First-principles data

With r2SCAN+rVV10 with HSE06 band edges, we obtain for Pm-3m HoMg(110) on P3121 Te(10-10) (remark: this method failed a lab check: a barrier's change between two metals on one substrate; 4f levels left out) an electron barrier height of 0.45 eV and a hole barrier height of -0.04 eV.

Calculations on As_Si at the Y3Si5(0001)/Si(111) interface (sheet concentration of 1.3×10¹⁴ atoms/cm²) with r²SCAN (remark: a lone dopant may differ; an idealized interface; this method failed its lab check) yield a segregation energy relative to bulk silicon of -0.81 eV, an E(solute at interface) − E(solute in bulk Y3Si5) of 0.59 eV, an energy to move the dopant from the silicon interior to the Y3Si5 interior of -1.39 eV and a change in electron barrier height upon doping of 0.00 eV.

Calculations on the SiGe (110)–HfGe interface with r2SCAN with HSE06 band edges yield an electron barrier height of 0.75 eV and a hole barrier height of 0.28 eV.

With r2SCAN+rVV10, we obtain for a tetragonal MoSi2 (110)/tetragonal BaO2 (001) junction (remark: this method failed a lab check: work of separation) a work of separation of 1.19 J/m2.